First-principles data

At the r2SCAN and r2SCAN+rVV10 level, Sr4OI6 in P63mc, hexagonal (remark: signs depend on the cell's orientation) shows an electronic contribution to the Pockels coefficient r51 of -0.28 pm/V, an electronic contribution to the Pockels coefficient r13 of -0.28 pm/V and an electronic contribution to the Pockels coefficient r33 of 0.24 pm/V. At the DFT-r2SCAN level, VBiCa2O6 in Cmc21, orthorhombic (for T = 300 K) shows a frequency ω at which the normalized cumulative κ_L reaches 50% of 45 cm^-1 and a frequency ω at which the normalized cumulative κ_L reaches 90% of 337 cm^-1. According to DFT-r2SCAN, MoMg2SrN4 in Pmn21, orthorhombic (for T = 300 K) has an a-axis κ_ph within one 100 nm crystallite of 5.7 W/m-K, a κ_L ∥ b (within one 100 nm grain) of 3.1 W/m-K and a c-axis lattice thermal conductivity of a single 100 nm grain of 4.5 W/m-K. At the r2SCAN and r2SCAN+rVV10 level, NbTl3S4 in I-43m, cubic shows an ion-clamped dielectric constant of 6.71, an ionic contribution to the dielectric constant of 11.0, a refractive index (RI) of 2.59, an optical anisotropy Δn of 0.000, a below-gap reflectance of 0.196 and an electronic part of the polarisability (α_el) of 34.9 Å³ per formula unit. According to DFT-r2SCAN, the 2p core orbital of cobalt in Co3V in Pm-3m, cubic (reference: CoTe2, in space group 164) has a binding energy below the Fermi energy of 778.24 eV, a XPS binding energy shift of 0.18 eV, a core-level binding energy shift due to initial-state effects of 0.69 eV and a screening correction to the initial-state core-level shift of -0.51 eV. According to DFT-r2SCAN, ScY3S6 in P21/m, monoclinic (for T = 600 K) has a phonon frequency at 50% of cumulative κ_lat (grain size 100 nm) of 62 cm^-1 and a phonon frequency at 90% of cumulative κ_lat (grain size 100 nm) of 155 cm^-1. At the DFT-r2SCAN level, Y3Ge5 in Fdd2 shows an average second-order on-site IFC of Y atoms of 111 N/m and an average second-order on-site IFC of Ge atoms of 100 N/m. According to DFT-r2SCAN, GaCa2GeN in P21/m, monoclinic (for T = 600 K) has a phonon frequency at 50% of cumulative κ_lat (grain size 100 nm) of 61 cm^-1 and a phonon frequency at 90% of cumulative κ_lat (grain size 100 nm) of 144 cm^-1.